{"compound": "Se", "space_group": "P3121", "system": "-0.75% biaxial strain in the (0001) plane", "method": "DFT (LDA)", "remark": "doubtful: the gap is so narrow that the bands may be inverted", "reciprocal of the direction-averaged inverse hole effective mass [m₀]": 0.179, "experimental value": "unstrained Se (trigonal, P3121): hole mass 1.4 m_e (density-of-states)"}
{"compound": "Sn4Ge2HfSiO16", "space_group": "Fmmm, No. 69", "method": "DFT-PBE", "reciprocal of the direction-averaged inverse hole effective mass [m₀]": 1.941}
{"compound": "PbZnI4", "space_group": "P3m1, No. 156", "system": "-1.2% biaxial strain in the (0001) plane", "method": "PBE+D3(BJ)", "reciprocal of the direction-averaged inverse hole effective mass [m₀]": 0.826, "strain energy Es [meV per atom]": 1.560, "avg. in-plane stress (+ = tension) [GPa]": -0.570}
{"compound": "NaLaHf2O6", "space_group": "Amm2", "method": "DFT-PBEsol", "reciprocal of the direction-averaged inverse hole effective mass [m₀]": 1.425}